Computed values

Cd2SSe (space group P3m1), neutral Se vacancy, 36-atom cell, from the pure elements | DFT (r2SCAN) (remark: doubtful: it includes the strain energy of another functional's geometry) | E$_{form}$: 3.08 eV
CuGaI$_4$ (space group I-4), neutral Ga vacancy, 30-atom cell, from the pure elements | PBEsol+D3(BJ) (remark: doubtful: it includes the strain energy of another functional's geometry) | E$_{form}$: 3.44 eV
NbSnS$_4$ (space group P2/m), neutral native S interstitial, 24-atom cell, from the pure elements | DFT (PBE) (remark: doubtful: it includes the strain energy of another functional's geometry) | E$_{form}$: 1.59 eV
Li2LuIn (space group Fm-3m), neutral In-on-Li antisite, 32-atom cell, from the pure elements | MACE-MPA-0 (machine-learned potential) | E$_{form}$: -0.05 eV
ordered Sc$_{0.5}$In$_{0.5}$N (space group P3m1), neutral N vacancy (site 4 of 6), 36-atom cell, from the pure elements | vdW-DF (remark: doubtful: it includes the strain energy of another functional's geometry) | E$_{form}$: 4.71 eV
ordered Ge$_{0.5}$Si$_2$Sn$_{0.5}$C$_2$ (space group Cm), neutral Ge-on-C antisite (site 3 of 4), 30-atom cell, from the pure elements | PBE+D3(BJ) (remark: doubtful: it includes the strain energy of another functional's geometry) | E$_{form}$: 3.73 eV
Sn2Si3 (space group R3m), neutral Si vacancy (site 6 of 6), 30-atom cell, Si-rich | DFT (PBEsol) | E$_{form}$: 1.54 eV
Al5P4As (space group I-4), neutral Al-on-As antisite, 40-atom cell, from the pure elements | r²SCAN+D3(BJ) (remark: doubtful: it includes the strain energy of another functional's geometry) | E$_{form}$: 4.35 eV
Ti2BSn (space group P63/mmc), neutral Ti vacancy, 32-atom cell, from the pure elements | DFT (PBEsol) | E$_{form}$: 5.50 eV
ZrSnS3Se (space group P3m1), neutral Se-on-Sn antisite, 24-atom cell, from the pure elements | r²SCAN+D3(BJ) | E$_{form}$: 2.21 eV
Mo$_3$S$_4$Se$_2$, neutral S vacancy (site 2 of 4) in a sheet, 27-atom cell, from the pure elements | MACE-MPA-0 (machine-learned potential) | E$_{form}$: 2.50 eV
ordered MoS$_{0.5}$Se$_{1.5}$ (space group P3m1), neutral Se-on-Mo antisite (next to 6 Se), 24-atom cell, from the pure elements | r²SCAN+D3(BJ) | E$_{form}$: 5.71 eV